bare Cu(111) slab, (1-ethyl-1,4-cyclohexadiene)(ethylbenzene)ruthenium adsorbed, in-plane cell area 1.48 nm² by transition-state theory on r2SCAN+rVV10 => activation energy of non-dissociative desorption at 250 °C (Arrhenius) 1.24 eV, log10 of the prefactor of molecular desorption in s⁻¹ at 250 °C 17.7, log10 k_des (k_des in s⁻¹) for desorption of the intact molecule at 150 °C 2.9, log10 k_des (k_des in s⁻¹) for desorption of the intact molecule at 250 °C 5.8, log10 k_des (k_des in s⁻¹) for desorption of the intact molecule at 350 °C 7.7, log10 k_des (k_des in s⁻¹) for desorption of the intact molecule at 450 °C 9.0
Mo(110), with half a layer of O in threefold hollows (2×1), bis(ethylcyclopentadienyl)ruthenium adsorbed on a full inhibitor layer of (dimethylamino)trimethylsilane (bound by SiMe3(NMe2) → SiC3H9* + C2H6N*; 1.1 per nm²), 1.82 nm² cell, gas at 10 Pa by transition-state theory on optB88-vdW//r2SCAN+rVV10 (remark: not checked against measurements; with estimated vibrations) => lg θeq for molecular adsorption at 250 °C, with no reactions considered -4.7
bare Ru(0001) slab, (tert-butylimido)tris(dimethylamido)tantalum adsorbed on a full inhibitor layer of butanethiol (bound by BuSH → C4H9S* + ½ H2; 5.7 per nm²), less one molecule per cell,, at a gas pressure of 10 Pa, in a 1.57 nm² simulation cell by transition-state theory on r2SCAN+rVV10 (remark: not checked against measurements; with estimated vibrations) => lg θeq for molecular adsorption at 250 °C, with no reactions considered -9.3
bare W(110), reaction MoCl5 → MoCl4* + Cl* at a full inhibitor layer of 1-octanethiol (bound by OctSH → C8H17S* + ½ H2; 6.1 per nm²), 1.48 nm² cell by optB88-vdW//r2SCAN+rVV10 (remark: not checked against measurements; the top may be a constrained point on the way into the layer) => ETS − E(separated reactants) 4.34 eV, transition-state energy difference between the inhibited and uninhibited surfaces (inhibited − uninhibited, each at its best site) 10.34 eV
F-terminated TiN(111) (a full F monolayer on the sites of the next N layer), MoO2Cl2 adsorbed, in-plane cell area 0.93 nm² by optB88-vdW//r2SCAN+rVV10 (remark: not checked against measurements; includes a rearrangement of the surface) => E_ads of the molecule (negative = bound) -0.29 eV
bare cubic TaN(100), distorted, MoO2Cl2 adsorbed on a full inhibitor layer of bis(dimethylamino)dimethylsilane (bound by SiMe2(NMe2)2 → SiC4H12N* + C2H6N*; 1.3 per nm²), less one molecule per cell,, 1.54 nm² cell, gas at 10 Pa by transition-state theory on optB88-vdW//r2SCAN+rVV10 (remark: not checked against measurements; its electronic state is in doubt; the ideal slab's distortion is peculiar to this cell; with estimated vibrations) => lg θeq for molecular adsorption at 400 °C, with no reactions considered 0.0
non-crystalline HfO₂ with 6.7 surface OH groups per square nanometer, HfCl4 adsorbed on a full inhibitor layer of pinacolborane (bound by HBpin + H* → BC6H12O2* + H2; 3.3 per nm²), less one molecule per cell,, in-plane cell area 1.19 nm² by transition-state theory on optB88-vdW//r2SCAN+rVV10 (remark: not checked against measurements; it binds more strongly between the inhibitors; one patch of a glass that a learned potential made; with estimated vibrations) => activation energy of non-dissociative desorption at 250 °C (Arrhenius) 0.68 eV, log10 k_des (k_des in s⁻¹) for desorption of the intact molecule at 150 °C 8.3, log10 k_des (k_des in s⁻¹) for desorption of the intact molecule at 250 °C 9.9, log10 k_des (k_des in s⁻¹) for desorption of the intact molecule at 350 °C 10.9
Cu2O(100) with 5.6 bridging OH per nm² (a model of copper's native oxide), carrying the product of Mo(cht)(CO)3 → Mo(cht)(CO)2* + CO, reaction Mo(cht)(CO)2* + H2 → Mo(cht)(CO)2(H2) (which leaves the surface), at a gas pressure of 10 Pa, in a 1.43 nm² simulation cell by transition-state theory on HSE06-D3(BJ)//r2SCAN+rVV10 (remark: not checked against measurements; the reference surface relaxed to a lower form) => Arrhenius activation energy of the reaction from the adsorbed state at 250 °C 0.90 eV, lg(k/s⁻¹) for the reaction starting from the adsorbed state, 250 °C 2.9, lg(k_rev/s⁻¹), T = 250 °C 8.3, kB T² d ln k_des/dT for the gaseous product at 250 °C 0.82 eV, log10 of the desorption rate constant of the gaseous product in s⁻¹ at 250 °C 9.7, log10 of the reactive sticking probability at 250 °C -9.4